HSE06 predicts that NaV2F6 (P42nm) has a band gap by HSE06 of 1.04 eV.
PBE gives Cs2Pt2CrS4 (Cmcm) a volume of 28.4 Å³ per atom.
r2SCAN predicts that LiBiP2O7 (P1) has a magnetic moment of 0.00 μB per atom.
PBE gives ErIr2Si2 (P4/nmm) a formation energy of -1.04 eV per atom.
r2SCAN gives Sr2Ni3Te2O12 (R3) a volume of 13.4 Å³ per atom.
r2SCAN gives Cs2RbInBr6 (Fm-3m) an electronic permittivity by r2SCAN of 2.86.
r2SCAN gives Nb3S4 (P63/m) a formation energy of -1.30 eV per atom.
r2SCAN+U predicts that Mn5Ti3O12 (P1) has a largest atomic moment of 4.15 μB, a magnetisation of 0.00 T and a lead of parallel spins over the best other order of -18 meV per magnetic atom.